First-principles data

compound, space group, system, functional, remark, result
Ge1 Si1, "F-43m, no. 216", "recoiling Ge atom, 17.2 eV PKA bonded to 4 Si, 144-atom supercell, 0 K, recoil along [-0.08 -1 -0.75], 33° from the direction to a bonded neighbor, impact parameter 0.6 Å relative to the Ge atom 3.9 Å ahead, single trajectory", r2SCAN molecular dynamics, -, PKA displacement at t = 6.34 fs 0.42 angstrom; PKA displacement at t = 8.07 fs 0.54 angstrom; PKA displacement at t = 11.67 fs 0.76 angstrom; PKA displacement at t = 17.68 fs 1.08 angstrom; PKA displacement at t = 26.45 fs 1.49 angstrom; PKA displacement at t = 39.77 fs 2.02 angstrom
Si3N4 (trisilicon tetranitride), -, "recoiling N atom, β-phase Si3N4, 46.9 eV primary knock-on atom from a site off the C_3 axes, 3-fold coordinated by Si, 182-atom simulation cell at 0 K, launched roughly 3° off the direction that compresses one of its bonds, 3° from head-on with a bonded neighbour, 90° to the c-axis, aimed to miss the Si atom 1.7 Å ahead by 0.1 Å, one run", r2SCAN molecular dynamics, -, PKA displacement at t = 26.1 fs 1.42 angstrom; PKA displacement at t = 38.65 fs 1.71 angstrom; PKA displacement at t = 59.4 fs 0.83 angstrom; PKA displacement at t = 86.71 fs 0.98 angstrom; PKA displacement at t = 129.64 fs 0.39 angstrom; PKA displacement at t = 195.66 fs 0.41 angstrom
Si, Fd-3m, "recoiling Si atom, bonded to 4 Si, 144-atom cell at 0 K, kicked about 3° off [111], 3° from pointing at a bonded neighbour, on a line that passes 0.1 Å from the Si atom 2.4 Å ahead, one trajectory after a recoil of 13.1 eV", r2SCAN molecular dynamics, -, PKA displacement at t = 36.44 fs 0.55 angstrom; PKA displacement at t = 55.87 fs 0.13 angstrom; PKA displacement at t = 84.31 fs 0.14 angstrom
Al2O3 (aluminum(III) oxide), -, "recoiling Al atom, corundum lattice, primary knock-on atom with 6 bonds to O, 190-atom simulation cell at 0 K, initial velocity roughly 3° off one bond, towards the bond partner, 3° from the direction of a bonded neighbour and 115° to the c axis, impact parameter 0.1 Å for the O atom 1.9 Å ahead, one run at a recoil energy of 39.1 eV", r2SCAN molecular dynamics, -, PKA displacement at t = 35.59 fs 0.78 angstrom; PKA displacement at t = 55.88 fs 0.22 angstrom; PKA displacement at t = 82.46 fs 0.25 angstrom; PKA displacement at t = 123.1 fs 0.05 angstrom; PKA displacement at t = 182.82 fs 0.14 angstrom
AlN (aluminium nitride), "P63mc, no. 186", "recoiling N atom, WZ, PKA coordinated by 4 Al, 192 atoms, 0 K, [-0.37 1 -0.63 0.32] recoil, 20° to a PKA→bonded neighbor vector, impact parameter b = 0.7 Å for Al 1.8 Å downrange, single run, E_PKA = 39.1 eV", r2SCAN molecular dynamics, -, PKA displacement at t = 2.42 fs 0.55 angstrom; PKA displacement at t = 3.41 fs 0.75 angstrom; PKA displacement at t = 5.59 fs 1.06 angstrom; PKA displacement at t = 7.84 fs 1.24 angstrom; PKA displacement at t = 11.87 fs 1.57 angstrom; PKA displacement at t = 17.14 fs 2.05 angstrom
SiC (carborundum), "F-43m, no. 216", "recoiling C atom, PKA coordinated by 4 Si, 184-atom supercell, 0 K, recoil direction [0.32 -0.48 1], 26° from the direction to a bonded neighbor, impact parameter 0.8 Å with the Si atom 1.7 Å ahead, single trajectory, PKA energy 39.1 eV", r2SCAN molecular dynamics, -, PKA displacement at t = 270.98 fs 4.53 angstrom
SiO2 (silicon(IV) oxide), -, "recoiling Si atom, α-quartz structure, PKA coordinated by 4 O, 180-atom supercell, T = 0 K, recoil directed toward a bonded neighbor ~3° off that bond axis, 3° from the direction to a bonded atom and 109° from the c axis, impact parameter 0.1 Å to the O atom 1.6 Å ahead, single trajectory at a PKA energy of 29.7 eV", r2SCAN molecular dynamics, -, PKA displacement at t = 3.94 fs 0.52 angstrom; PKA displacement at t = 5.61 fs 0.65 angstrom; PKA displacement at t = 7.39 fs 0.73 angstrom; PKA displacement at t = 11.34 fs 0.78 angstrom; PKA displacement at t = 16.8 fs 0.79 angstrom; PKA displacement at t = 24.62 fs 0.73 angstrom
HfO2 (hafnium(IV) oxide), -, "recoiling O atom, monoclinic baddeleyite, a < b < c, β = 99°, PKA site CN = 4 (Hf), N = 192 atoms, T = 0 K, recoil angle ≈ 3° to [001] and 50° to a bonded neighbor's direction, O atom 2.6 Å ahead at impact parameter 0.2 Å, E_PKA = 20.6 eV, one MD run", r2SCAN molecular dynamics, "may be off, as a trajectory didn't conserve energy well", PKA displacement at t = 2.88 fs 0.45 angstrom; PKA displacement at t = 3.62 fs 0.56 angstrom; PKA displacement at t = 5.98 fs 0.89 angstrom; PKA displacement at t = 8.74 fs 1.22 angstrom; PKA displacement at t = 12.18 fs 1.53 angstrom; PKA displacement at t = 19.37 fs 2.02 angstrom
C, Fd-3m, "recoiling C atom, bonded to 4 C, 184-atom cell at 0 K, kicked about 3° off [110], 37° from pointing at a bonded neighbour, on a line that passes 0.1 Å from the C atom 2.5 Å ahead, one trajectory after a recoil of 61.6 eV", r2SCAN molecular dynamics, -, PKA displacement at t = 24.48 fs 3.55 angstrom; PKA displacement at t = 35.74 fs 3.77 angstrom; PKA displacement at t = 54.3 fs 4.01 angstrom; PKA displacement at t = 81.19 fs 4.14 angstrom; PKA displacement at t = 121.4 fs 3.67 angstrom; PKA displacement at t = 180.97 fs 3.84 angstrom
Ge (germanium), "Fd-3m, no. 227", "recoiling Ge atom, individual trajectory, 144-atom cell, T = 0 K, struck atom bound to 4 Ge atoms and given 11.9 eV of kinetic energy, directed about 3° from [111] and 3° from the direction of a bonding partner, Ge atom 2.5 Å forward along the recoil axis at a lateral offset of 0.1 Å", r2SCAN molecular dynamics, -, PKA displacement at t = 59.36 fs 0.60 angstrom; PKA displacement at t = 89.69 fs 0.24 angstrom; PKA displacement at t = 136.51 fs 0.19 angstrom; PKA displacement at t = 204.01 fs 0.37 angstrom; PKA displacement at t = 301.51 fs 0.43 angstrom; PKA displacement at t = 444.01 fs 0.53 angstrom
MgO, Fm-3m, "recoiling O atom, bonded to 6 Mg, 184-atom cell at 0 K, kicked about 3° off [111], 53° from pointing at a bonded neighbour, on a line that passes 0.2 Å from the Mg atom 3.6 Å ahead, one trajectory after a recoil of 67.5 eV", r2SCAN molecular dynamics, -, PKA displacement at t = 28.15 fs 2.69 angstrom; PKA displacement at t = 41.48 fs 2.66 angstrom; PKA displacement at t = 63.78 fs 2.70 angstrom; PKA displacement at t = 93.21 fs 2.92 angstrom; PKA displacement at t = 138.66 fs 2.91 angstrom; PKA displacement at t = 208.02 fs 2.65 angstrom
WS2 (tungsten(IV) sulfide), -, "recoiling S atom, 2H polytype, bonded to 3 W, 150-atom cell at 0 K, at r2SCAN+rVV10's lattice, kicked about 3° off the line of one of its bonds, away from that neighbour, 98° from pointing at a bonded neighbour, 133° from the c axis, on a line that passes 0.3 Å from the S atom 4.8 Å ahead, one trajectory after a recoil of 9.95 eV", r2SCAN molecular dynamics, -, PKA displacement at t = 442.77 fs 4.25 angstrom; PKA displacement at t = 665.71 fs 4.25 angstrom